gas-phase ion-pair formation e⁻ + SbPhCl2 → SbCl2⁻ + Ph⁺ + e⁻ / PBE0-D3(BJ)//ωB97X-D3(BJ) (remark: not checked against measurements; a ground state's spin is unsure) / E$_{th}$ (thermochemical, 0 K) 9.31 eV
gas-phase dissociative ionization e⁻ + MoO2(NMe2) → MoO(NMe2)⁺ + O + 2 e⁻ / B2GP-PLYP-D3(BJ)//ωB97X-D3(BJ) (remark: not checked against measurements) / E$_{th}$ (thermochemical, 0 K) 13.95 eV
gas-phase dissociative ionization e⁻ + OMCTS → C8H23O4Si4 (SMILES [CH2][Si]1(C)O[Si](C)(C)O[Si](C)(C)O[Si](C)(C)O1) + H⁺ + 2 e⁻, parent molecule: octamethylcyclotetrasiloxane / r2SCAN-D4//ωB97X-D3(BJ) (remark: not checked against measurements) / E$_{th}$ (thermochemical, 0 K) 17.74 eV
the gas-phase dissociative electron attachment e⁻ + AlH3(C2H4) → AlH2(C2H4) + H⁻ / r2SCAN-D4//ωB97X-D3(BJ) (remark: not checked against measurements) / E$_{th}$ (thermochemical, 0 K) 1.93 eV
the gas-phase dissociative ionization e⁻ + SiH3(OAc) → SiH3⁺ + OAc + 2 e⁻ / ωB97M-V//ωB97X-D3(BJ) (remark: not checked against measurements) / E$_{th}$ (thermochemical, 0 K) 12.93 eV
I atom elimination from GeHI$_2$ upon gas-phase electron capture to leave the GeHI⁻ anion / B2GP-PLYP-D3(BJ)//ωB97X-D3(BJ) (remark: not checked against measurements) / E$_{th}$ (thermochemical, 0 K) -0.01 eV
gas-phase dissociative electron attachment e⁻ + Ti(SiMe3)Cl3 → Ti(SiMe3)Cl2 + Cl⁻ / ωB97M-V//ωB97X-D3(BJ) (remark: not checked against measurements) / E$_{th}$ (thermochemical, 0 K) 0.81 eV
gas-phase dissociative ionization e⁻ + Si(OMe)2 → Si(OMe) + OCH3⁺ (rearranged) + 2 e⁻ / B2GP-PLYP-D3(BJ)//ωB97X-D3(BJ) (remark: not checked against measurements) / E$_{th}$ (thermochemical, 0 K) 11.95 eV
gas-phase dissociative ionization e⁻ + GeCl2(SMe2) → GeCl(SMe2) + Cl⁺ + 2 e⁻ / ωB97M-V//ωB97X-D3(BJ) (remark: not checked against measurements) / E$_{th}$ (thermochemical, 0 K) 17.04 eV
the gas-phase dissociative ionization e⁻ + RuCl2(CO)4 → RuCl(CO)4 + Cl⁺ + 2 e⁻ / B2GP-PLYP-D3(BJ)//ωB97X-D3(BJ) (remark: not checked against measurements) / E$_{th}$ (thermochemical, 0 K) 15.94 eV
gas-phase dissociative ionization e⁻ + CuCp(thf) → CuCp + THF⁺ + 2 e⁻, thf: tetrahydrofuran / B2GP-PLYP-D3(BJ)//ωB97X-D3(BJ) (remark: not checked against measurements) / E$_{th}$ (thermochemical, 0 K) 10.50 eV
gas-phase dissociative ionization e⁻ + Rh(MeCp)(C2H4) → Rh(C2H4)⁺ + MeCp + 2 e⁻ / PBE0-D3(BJ)//ωB97X-D3(BJ) (remark: not checked against measurements) / E$_{th}$ (thermochemical, 0 K) 10.24 eV
H atom elimination from PHBr upon gas-phase electron capture to leave the PBr⁻ anion / PBE0-D3(BJ)//ωB97X-D3(BJ) (remark: not checked against measurements) / E$_{th}$ (thermochemical, 0 K) 1.76 eV
the gas-phase dissociative ionization e⁻ + BBr3(PMe3) → BBr3 + PMe3⁺ + 2 e⁻ / ωB97M-V//ωB97X-D3(BJ) (remark: not checked against measurements) / E$_{th}$ (thermochemical, 0 K) 9.31 eV
the gas-phase dissociative electron attachment e⁻ + CoHF2 → CoF2⁻ + H / CCSD(T)//ωB97X-D3(BJ) (remark: not checked against measurements; spin-contaminated) / E$_{th}$ (thermochemical, 0 K) -0.58 eV
ion-pair production in the gas phase (e + NiCl(OH) → Ni(OH)⁺ + Cl⁻ + e) / CCSD(T)//ωB97X-D3(BJ) (remark: not checked against measurements) / E$_{th}$ (thermochemical, 0 K) 9.11 eV